Within r2SCAN+rVV10//rev-vdW-DF2, the reaction CH3N(CH2)CHCN(CH3)CH3* → CH3N(CH)CHCN(CH3)CH3* + H* on Co(0001) (remark: not checked against measurements) is found to have a reaction energy (each species adsorbed separately) of -0.09 eV.

Within r2SCAN molecular dynamics, the recoil ejection of H from the surface of initially bare Ru(0001), then modified (added H: 5.3 per nm²) (kick along the outward normal to the H atom, which has 3 H-Ru bonds to the surface and is outermost, 0.76 nm² cell at 0 K) (remark: not checked against measurements) is found to have an outward kinetic energy left to the H once it has escaped (estimated after a recoil of 3.034 eV) of 0.08 eV and an outward kinetic energy left to the H once it has escaped (estimated after a recoil of 4.419 eV) of 1.47 eV.

splitting of CHCHCHCHCHC* into CHCHCH* + CHCHC* on the mixed nitrogen/titanium-terminated TiN(100) surface was studied in rev-vdW-DF2 (remark: not checked against measurements), where its reaction energy (each species adsorbed separately) equals 1.42 eV.

Within r2SCAN ΔSCF, a Ga atom (with a share of the trapped electrons; neighbours O at 1.83, 1.97 and 2.02 Å; nearest metal In at 2.64 Å; 2.2 Å from the defect) at an O vacancy holding one H (charge -1; as H on metal; the missing O was bonded to 1 In and 3 Ga; nearest metals Ga at 1.8 Å, Ga at 2.2 Å, In at 2.2 Å, Ga at 2.4 Å and Ga at 3.0 Å) in amorphous mixed oxide of indium, gallium and zinc in the atomic proportions 1:3:2 (remark: not checked against measurements; a learned potential made the glass; metals trap two of the electrons, and in HSE06 such forms are almost never as stable as charge +1; includes a lasting rearrangement of the glass; without the cell's charged background, about 0.2 eV higher per unit of positive charge) is found to have a core-level Ga 2p binding-energy shift (relative to its element's mean in the defect-free film) of -0.41 eV.